InGaZnO₄ (amorphous, quench rate = 270 K/ps), Ga atom (bonded to 4 O; 3.08 Å from the defect) at interstitial H (charge -1; as a hydroxyl; nearest metals Zn at 2.5 Å, Ga at 2.8 Å, In at 2.9 Å, Zn at 3.0 Å and Ga at 3.1 Å) by LAK on r²SCAN geometries (remark: such values missed their lab check; a learned potential made the glass; metals trap two of the electrons, and in HSE06 such forms are almost never as stable as charge +1; includes a lasting rearrangement of the glass) => C_Q(⁷¹Ga) 16.6 MHz
amorphous-phase Ga₂O₃, Ga atom (bonded to 4 O; 3.46 Å from the defect) at an O vacancy holding two H (charge 0; as two H on metals; the missing O was bonded to 3 Ga; nearest metals Ga at 1.7 Å, Ga at 1.9 Å, Ga at 2.1 Å, Ga at 2.9 Å and Ga at 3.2 Å) by r²SCAN (remark: such values missed their lab check; a learned potential made the glass) => C_Q(⁷¹Ga) -17.2 MHz, asymmetry η_Q of the quadrupole coupling tensor 0.20